Task: estimate the r²SCAN result for Hf$_{2}$Si$_{3}$Se (space group Cmcm).
Answer: net magnetic moment 0.00 μB/atom

Q: What does r²SCAN+rVV10 give for Na$_{2}$CdTe$_{2}$ (space group Ibam)?
A: The volume is 30.9 Å³/atom.

Task: estimate the HSE result for Rb$_{3}$LuH$_{6}$ (space group P2$_{1}$/c).
Answer: net magnetic moment 0.00 μB/atom

Task: estimate the r²SCAN result for KIrGe (space group P4/nmm).
Answer: bulk modulus 28 GPa

Q: What does r²SCAN give for CuGa$_{2}$Al$_{5}$ (space group Cmcm)?
A: The volume is 16.3 Å³/atom.

Task: estimate the r²SCAN result for rhenium diboride(11$\bar{2}$0) surface (space group R$\bar{3}$m).
Answer: surface energy 3.20 J/m2

Q: What does HSE06 with spin-orbit coupling give for CuAlGeSiP$_{4}$ (space group I$\bar{4}$)?
A: The computed band gap is 1.47 eV.

Task: estimate the GGA-PBEsol result for zirconium silicon selenide (space group P4/nmm).
Answer: mean surface energy of the equilibrium shape 0.65 J/m², share of the equilibrium shape on its main form of face 69 %, flatness of the equilibrium shape 4.74, elongation of the equilibrium shape 1, sphericity of the equilibrium shape 0.64 and formation energy of a 5 nm particle -1.047 eV per atom

Task: estimate the an optimally tuned hybrid (PBE-based, with a spin-orbit correction) result for Cu2CdSiSe4 (space group Pmn21).
Answer: computed excess of the least direct gap over the band gap, by the optimally tuned hybrid 0.00 eV

Task: estimate the HSE result for GaAl3O6 (space group Pc).
Answer: volume 8.8 Å³/atom

Task: estimate the r²SCAN result for ThV$_{2}$Si$_{2}$N (space group P4/mmm).
Answer: bulk modulus 157 GPa

Q: What does r²SCAN give for the (001) surface of Li2GdSiN3 (space group C2/m)?
A: The surface energy is 0.96 J/m2.

Q: What does r²SCAN give for AlCr$_{4}$Te$_{4}$ (space group I4/m)?
A: The largest atomic moment is 3.64 μB, the magnetisation is 0.00 T, the size of the spin polarisation at Fermi level is 0.00 % and the lead of parallel spins over the best other order is -19 meV per magnetic atom.

Q: What does r²SCAN give for Ni$_{6}$BP$_{2}$ (space group P$\bar{6}$)?
A: The formation energy is -0.42 eV/atom.

Task: estimate the r²SCAN result for Sc3HfCN4 (space group Cmmm).
Answer: net magnetic moment 0.00 μB/atom

Q: What does HSE give for Cu$_{2}$AlBTe$_{4}$ (space group I$\bar{4}$)?
A: The computed band gap is 1.99 eV.

Q: What does r²SCAN give for Zn$_{2}$GaSbN$_{4}$(110) surface (space group Pmn2$_{1}$)?
A: The surface energy is 1.34 J/m2.

Q: What does r²SCAN+rVV10 give for HgZn$_{2}$S$_{3}$(110) surface (space group Cmc2$_{1}$)?
A: The semilocal ionisation energy is 6.05 eV and the semilocal electron affinity is 4.46 eV.

Task: estimate the r²SCAN result for NiAl6TiO12 (space group R3c) (remark: the magnetic order is undecided).
Answer: net magnetic moment 0.00 μB/atom

Q: What does r²SCAN give for Sc$_{2}$FeGe$_{2}$ (space group C2/m)?
A: The volume is 17.5 Å³/atom.

Q: What does r²SCAN give for HgZn$_{2}$Si$_{3}$As$_{6}$ (space group Pna2$_{1}$)?
A: The volume is 22.3 Å³/atom.

Q: What does r²SCAN give for Be$_{2}$SiC$_{2}$ (space group P4$_{2}$/nmc)?
A: The density is 2.83 g/cm³, the energy above competing phases is 185 meV/atom and the cohesive energy is 5.60 eV/atom.

Task: estimate the r²SCAN result for Sc$_{2}$TeS (space group R$\bar{3}$m).
Answer: net magnetic moment 0.00 μB/atom

Task: estimate the r²SCAN result for Cs$_{2}$PbW$_{2}$MoO$_{12}$ (space group C2).
Answer: net magnetic moment 0.00 μB/atom